DFT results

With DFT-r2SCAN, we obtain for Cr_i migration in TaN (tantalum nitride) (P-62m) (remark: not checked against measurements; a lower path may be missing) a migration barrier (along [001]) of 1.27 eV and a migration barrier (in all three dimensions) of 1.34 eV.
With RPBE, we obtain for diffusion of the pair of substitutional Co and a vacancy on Si sites in bulk C11b WSi2 (remark: not checked against measurements) a migration barrier of 0.38 eV.
Calculations on Au_i migration in IrSi (iridium monosilicide) (Pnma) (short axis b, intermediate axis a, long axis c) with PBEsol on r2SCAN geometries (remark: not checked against measurements) yield a migration barrier (along [010]) of 1.37 eV, a migration barrier (in all three dimensions) of 2.25 eV, a solution energy at the highest saddle (against bulk Au) of 4.13 eV, an energy of the true interstitial above the lowest form, where it takes a host atom's site of 0.98 eV and a migration barrier as a true interstitial, never resting on a host atom's site of 2.41 eV.
With optB86b-vdW on r2SCAN geometries, we obtain for gallium diffusion by exchange with a vacancy in RhAl (rhodium aluminide) (Pm-3m) (occupying the Al lattice site, associated with a missing Al atom) (remark: not checked against measurements; activation energies built on it missed their lab check) a migration barrier (in all three dimensions) of 1.99 eV and a top of the highest hop in which the guest moves (above the lowest guest-vacancy pair) of 1.64 eV.
With PBEsol on r2SCAN geometries, we obtain for Si migration by the vacancy mechanism in RhSi (Pnma) (self-diffusion, axes b < a < c) (remark: not checked against measurements; a lower path may be missing; activation energies built on it missed their lab check) a migration barrier (along [010]) of 1.19 eV and a upper bound on the migration barrier (in all three dimensions) of 1.80 eV.
With optB86b-vdW on r2SCAN geometries, we obtain for Au_i migration in Ti2AlN (P63/mmc) (remark: not checked against measurements) a migration barrier (within the (001) plane) of 0.13 eV and a solution energy at the highest saddle (against bulk Au) of 1.60 eV.
Calculations on Sb_i migration in theta-alumina (C2/m) (path: the lowest for long-range travel along one line, charge -1) with DFT-HSE06 (remark: not checked against measurements) yield a migration barrier of 0.33 eV, a migration volume (positive if pressure raises the barrier) of 3.5 Å³, a slope of the migration barrier with tensile biaxial strain in the (001) plane of -10 meV/% and a slope of the migration barrier with tensile strain under uniaxial stress along [100] of -2 meV/%.
Calculations on Fe_i migration in Ta (tantalum) (P42/mnm) with DFT-r2SCAN (remark: not checked against measurements; activation energies built on it missed their lab check) yield a migration barrier (in all three dimensions) of 1.33 eV.
With DFT-r2SCAN, we obtain for potassium diffusion by exchange with a vacancy in Ru (ruthenium) (P63/mmc) (occupying the Ru lattice site, associated with a missing Ru atom) (remark: not checked against measurements) a migration barrier (in all three dimensions) of 2.68 eV, a top of the highest hop in which the guest moves (above the lowest guest-vacancy pair) of 2.68 eV and a solute-vacancy binding energy (positive if they attract) of 1.59 eV.
Calculations on Fe_i migration in Ti2AlC (P63/mmc) with PBEsol on r2SCAN geometries (remark: not checked against measurements) yield a migration barrier (within the (001) plane) of 0.39 eV, a upper bound on the migration barrier (in all three dimensions) of 4.58 eV and a solution energy at the highest saddle (against bulk Fe) of 1.67 eV.
Calculations on tantalum diffusion by exchange with a vacancy in W (tungsten) (Pm-3n) (occupying the W lattice site, associated with a missing W atom) with RPBE on r2SCAN geometries (remark: not checked against measurements) yield a migration barrier (along [100]) of 3.06 eV, a upper bound on the migration barrier (in all three dimensions) of 3.16 eV, a top of the highest hop in which the guest moves (above the lowest guest-vacancy pair) of 1.08 eV and a solute-vacancy binding energy (positive if they attract) of 0.13 eV.
With PBEsol on r2SCAN geometries, we obtain for Ge_i migration in ZrSi2 (zirconium disilicide) (Cmcm) (lattice parameters ordered b > a > c) (remark: not checked against measurements) a migration barrier (along [001]) of 1.30 eV, a migration barrier (within the (010) plane) of 1.48 eV, a upper bound on the migration barrier (in all three dimensions) of 4.14 eV and a solution energy at the highest saddle (against bulk Ge) of 4.43 eV.
With optB86b-vdW on r2SCAN geometries, we obtain for Pd_i migration in NbN (niobium nitride) (P-6m2) (remark: not checked against measurements) a migration barrier (within the (001) plane) of 1.98 eV, a upper bound on the migration barrier (in all three dimensions) of 2.50 eV and a solution energy at the highest saddle (against bulk Pd) of 12.97 eV.
Calculations on Os_i migration in TiN (titanium nitride) (Fm-3m) with RPBE on r2SCAN geometries (remark: not checked against measurements) yield a migration barrier (in all three dimensions) of 0.90 eV and a solution energy at the highest saddle (against bulk Os) of 11.16 eV.
With DFT-r2SCAN, we obtain for nickel diffusion by exchange with a vacancy in HfC (hafnium carbide) (Fm-3m) (occupying the C lattice site, associated with a missing C atom) (remark: not checked against measurements; activation energies built on it missed their lab check) a migration barrier (in all three dimensions) of 3.16 eV and a top of the highest hop in which the guest moves (above the lowest guest-vacancy pair) of 1.07 eV.
With DFT-r2SCAN, we obtain for Zn migration by the vacancy mechanism in TiB2 (P6/mmm) (on Ti's site, paired with a vacancy of Ti) (remark: not checked against measurements; an upper bound; activation energies built on it missed their lab check) a migration barrier (within the (001) plane) of 5.08 eV, a upper bound on the migration barrier (in all three dimensions) of 8.77 eV and a top of the highest hop in which the guest moves (above the lowest guest-vacancy pair) of 0.52 eV.
With RPBE on r2SCAN geometries, we obtain for Sn migration by the vacancy mechanism in NiAl (Pm-3m) (starting from Sn on Ni's site and a vacancy of Ni, whose lowest pair has Sn moved to Al's site) (remark: not checked against measurements; an upper bound; activation energies built on it missed their lab check) a migration barrier (in all three dimensions) of 2.33 eV and a top of the highest hop in which the guest moves (above the lowest guest-vacancy pair) of 1.19 eV.
With DFT-r2SCAN, we obtain for S_i migration in hexagonal germanium dioxide (path: the lowest for long-range travel along one line, charge 0) (remark: not checked against measurements) a migration barrier of 1.03 eV.
Calculations on diffusion of the Sn_Ga-Vac_Ga complex in zinc-blende gallium phosphide (F-43m) (path: the lowest for long-range travel, charge -2) with DFT-HSE06 (remark: not checked against measurements) yield a migration barrier of 2.29 eV.
With RPBE, we obtain for diffusion of the interstitial B in bulk MnP-type NiSi (remark: not checked against measurements) a migration barrier of 0.79 eV.
With PBEsol on r2SCAN geometries, we obtain for Al_i migration in Mo3Si (trimolybdenum silicide) (Pm-3n) (remark: not checked against measurements; a lower path may be missing) a migration barrier (in all three dimensions) of 1.40 eV, a solution energy at the highest saddle (against bulk Al) of 7.44 eV and a migration barrier as a true interstitial, never resting on a host atom's site of 1.36 eV.
With RPBE on r2SCAN geometries, we obtain for Zn_i migration in Ta2C (tantalum hemicarbide) (P-3m1) (remark: not checked against measurements) a migration barrier (within the (001) plane) of 3.50 eV, a upper bound on the migration barrier (in all three dimensions) of 4.23 eV and a solution energy at the highest saddle (against bulk Zn) of 8.25 eV.
Calculations on silver diffusion by exchange with a vacancy in MoC (molybdenum monocarbide) (P-6m2) (occupying the Mo lattice site, associated with a missing Mo atom) with RPBE on r2SCAN geometries (remark: not checked against measurements; activation energies built on it missed their lab check) yield a migration barrier (within the (001) plane) of 3.39 eV, a upper bound on the migration barrier (in all three dimensions) of 3.56 eV and a top of the highest hop in which the guest moves (above the lowest guest-vacancy pair) of 2.49 eV.
With PBEsol on r2SCAN geometries, we obtain for Cr_i migration in V2N (divanadium nitride) (P-31m) (remark: not checked against measurements) a migration barrier (within the (001) plane) of 1.19 eV, a migration barrier (in all three dimensions) of 1.51 eV and a solution energy at the highest saddle (against bulk Cr) of 5.65 eV.